With PET-OMAD-S (machine-learned potential), we obtain for rhombohedral Na<sub>4</sub>TlCl<sub>4</sub>Br (space group R-3m) a formation energy from the elements of -1.6 eV per atom.
With r2SCAN, we obtain for the point defect S<sub>N</sub> in rhombohedral MgGeN<sub>2</sub> (space group R-3m) (1/14 substitution) a substitution energy of 3.2 eV.
Calculations on N substituting for O (site 3 of 4) in Mg5ZnO6 (space group P2/m) (8.33% N) with RPBE yield a total magnetization of the cell of 1 μB and a largest local magnetic moment (spin contribution) of 0.208 μB.
Calculations on the trigonal ordered HgS<sub>0.5</sub>Se<sub>0.5</sub>(11-20) surface (space group P3m1) (film 8.7 angstroms in thickness) with HSEsol yield a theoretical band gap of 1.6 eV.
With PBEsol, we obtain for the point defect S<sub>As</sub> in tetragonal ordered AlSb<sub>0.5</sub>As<sub>0.5</sub> (space group P-4m2) (1/8 substitution) a substitution energy of 0.2 eV.
Calculations on PtNiSi2 (space group Pmc21) with r2SCAN yield a DOS within ~0.2 eV of E<sub>F</sub> of 0.220 states/eV per atom.
Calculations on a nanosheet of monoclinic MoSeTe (space group Cm) (1-layer slab) with vdW-DF (remark: doubtful) yield an ionization energy of 4.8 eV.
Calculations on orthorhombic WGeSi (space group Ibam) with MACE-MPA-0 (machine-learned potential) yield a formation energy from the elements of -0.1 eV per atom.